At the the learned potential PET-MAD, at its own relaxed structure and not DFT's level, CsTlGe$_{2}$I$_{6}$ [R3] shows a volume, as a learned potential alone relaxes it of 43.74 Å³ per atom, a formation energy, as a learned potential alone relaxes it of -0.697 eV per atom and an energy above rivals, as a learned potential alone relaxes it of 22 meV per atom.
At the a calculation of effective masses (r2SCAN on HSE06+D3's structure, without spin-orbit coupling) level, HgZnI$_{4}$ [P2$_{1}$/m] shows a distance from the holes' edge to the other spin's of 0.00 eV.
According to PBEsol, harmonic, PdBeSi3 [P3m1] has a lowest optical phonon at Γ (negative if imaginary) by PBEsol of 39 cm⁻¹, a highest phonon at Γ without the LO shift by PBEsol of 527 cm⁻¹, a lowest phonon among the waves that double the cell (negative if imaginary) by PBEsol of -31 cm⁻¹, a most imaginary phonon (negative, or 0 if there is none) by PBEsol of -31 cm⁻¹ and a top of the phonon spectrum by PBEsol of 537 cm⁻¹.
According to PBEsol, YThB2N2 [Amm2] has a phonon-limited resistivity at 300 K of 9.4 μΩ cm.
At the r2SCAN level, CaAl$_{2}$P$_{2}$ [P6$_{3}$/mmc] shows a computed Kane energy of the transition across the least direct gap of 3.67 eV.
At the DD-r2SCANH with spin-orbit coupling level, Na$_{2}$Ca$_{3}$I$_{8}$ [R$\bar{3}$m] shows a computed band gap of 5.98 eV.
At the r2SCAN level, filled skutterudite CeFe4P12 [Im-3, No. 204] shows a volume of 13.8 Å³/atom.
At the r2SCAN+D4, averaged at 300 K level, TaTe$_{4}$I [P$\bar{1}$] shows a mean hole mass of 0.71 mₑ.
According to r2SCAN, epsilon-ZrH$_{2}$ [I4/mmm] has a highest vibration at Γ, without the longitudinal shift of 1330 cm⁻¹, a lowest optical vibration of 1004 cm⁻¹ and a frequency of H in step with its own copies of 1144 cm⁻¹.
According to r2SCAN+rVV10, BaMg$_{2}$Bi$_{2}$ [P$\bar{3}$m1] has a density of 5.93 g/cm³, an energy above competing phases of -98 meV/atom and a cohesive energy of 2.98 eV/atom. Experimentally, BaMg2Bi2 (P-3m1) has a density of 5.95 g/cm³ (Al2CaSi2 type, X-ray density).
At the PBEsol level, ScZr$_{3}$Ni$_{2}$ [Fmm2] (wavelength: 633, thickness: 10) shows a yellowness b* of 4, a chroma C* of 4, a share of sunlight that a flat surface absorbs of 34 %, a transmittance of daylight through a film 10 nm thick of 21 %, a width of the hyperbolic range of photon energy of 0.00 eV and a contrast of the reflectance between polarisations at 633 nm of 9 points.
According to PBEsol, Hf$_{3}$HgB$_{4}$ [P$\bar{6}$m2] has a phonon-limited resistivity at 300 K of 11.4 μΩ cm.